HSE06 on r2SCAN geometries run on a-InZnO (In:Zn = 1:2), O atom (bonded to 1 In and 3 Zn; 2.83 Å from the defect) at interstitial H (charge -1; as a hydroxyl; nearest metals Zn at 2.2 Å, Zn at 2.2 Å, Zn at 2.6 Å, In at 2.7 Å and In at 2.9 Å) (remark: such values missed their lab check; a learned potential made the glass; it may ionize in a larger cell; metals trap two of the electrons, and in HSE06 such forms are almost never as stable as charge +1) finished: C_Q (e²qQ/h) of ¹⁷O = -0.98 MHz
DFT-r2SCAN run on α-quartz SiO2, zirconium–sulfur defect pair (Zr_Si–S_O), ground-state configuration in each charge state (remark: depends on the cell's size; not checked against measurements) finished: relaxation volume (charge state +2, electron reservoir at the VBM) = 19.6 Å³, relaxation volume for q = +2, EF at the CBM = 49.4 Å³, linear strain dependence of the formation energy under in-plane biaxial tension on (001), defect charge +2, Fermi level pinned at the valence band edge = -125 meV/%, minimum ∂E_form/∂ε over orientations, uniaxial tension along [100] with lateral relaxation, charge state +2, Fermi level at Ev = -180 meV/%, strain coefficient of the formation energy (tension positive) for uniaxial loading along [100] with free lateral relaxation, most positive over orientations, charge +2, Fermi level at EV = 32 meV/%